Q: What does LDA give for PtPd3Mn4 [I4/mmm] (-3.6% uniaxial strain along [100])?
A: The density of states within about 0.4 eV of the Fermi level is 0.584 states/eV per atom and the largest spin moment on one atom is 3.576 μB.

Q: What does SCAN+rVV10 give for Pt3STe5 [R3, no. 146]?
A: The density of states within about 0.4 eV of the Fermi level is 0.341 states/eV per atom.

Q: What does LDA give for In6As2PSb3 [C2/m, no. 12]?
A: The density of states within about 0.4 eV of the Fermi level is 0.480 states/eV per atom.

Q: What does PBEsol+SOC give for Zn2CuPd3 [P4/mmm, no. 123]?
A: The density of states within about 0.4 eV of the Fermi level is 0.283 states/eV per atom.

Q: What does r²SCAN give for ZrHf2Sc3P6 [C2/m, no. 12]?
A: The density of states within about 0.4 eV of the Fermi level is 0.339 states/eV per atom, the highest zone-centre vibration of the computed cell is 362.7 cm⁻¹ and the energy of mixing from ScHfP2 and ScZrP2 in the R-3m structure is -0.261 meV/atom.

Q: What does PBEsol give for Ir2SiGe3 [Pm]?
A: The density of states within about 0.4 eV of the Fermi level is 0.386 states/eV per atom, the shear modulus (Hill average) is 75.01 GPa, the Young's modulus (Hill average) is 194.5 GPa, the highest zone-centre vibration of the computed cell is 415.7 cm⁻¹, the energy of mixing from IrGe2 and IrSi2 in the Pnnm structure is -3.316 meV/atom and the Poisson's ratio (Hill average) is 0.296.

Task: estimate the PBEsol result for Ga4AgZnRh6 [I4/mmm, no. 139].
Answer: density of states within about 0.4 eV of the Fermi level 0.352 states/eV per atom, shear modulus (Hill average) 81.87 GPa, Young's modulus (Hill average) 216.4 GPa, highest zone-centre vibration of the computed cell 252.8 cm⁻¹, energy of mixing from Rh3ZnGa2 and Rh3AgGa2 in the P4/mmm structure 14.49 meV/atom and Poisson's ratio (Hill average) 0.322

Task: estimate the AM05 result for Sn2Sr [Pnma, no. 62].
Answer: density of states within about 0.4 eV of the Fermi level 0.330 states/eV per atom